formula & space group & case & theory & result \\
\hline
Mg2HgSSe2 & P3m1 & - & PBEsol & formation energy -0.91 eV per atom \\
BaAu2 & P6/mmm & - & PBEsol & formation energy -0.68 eV per atom \\
Sr2Hf3S8 & C2/m & - & PBEsol & volume per atom 24.8 A^3/atom \\
Cd2Mg2SSe3 & P3m1 & - & r2SCAN & density ρ 4.221 g/cm3; average nearest-neighbor distance 2.557 Å; unit-cell parameter a 4.237 Å; c-axis length 13.72 Å; Mg-site bond length averaged over the 4 nearest neighbours 2.563 Å \\
Cd5Cu & P-3m1 & - & r2SCAN+SOC & D(E) averaged from about 0.2 eV below to about 0.2 eV above EF 0.281 states/eV per atom \\
Pt9MgAl2 & P-3m1 & - & r2SCAN & D(E) averaged from about 0.4 eV below to about 0.4 eV above EF 0.613 states/eV per atom; Hill shear modulus 91.60 GPa; Hill Young's modulus EH 242.9 GPa; elastic tensor component C11 369.5 GPa; elastic tensor component C12 170.1 GPa; elastic tensor component C13 156.1 GPa \\
VPb2Br6 & C2/m & constrained to the VPb2I6 lattice & HSE06 & calculated band-gap energy 2.87 eV \\
GaAlBN3 & Imm2 & - & r2SCAN & formation energy -0.90 eV per atom \\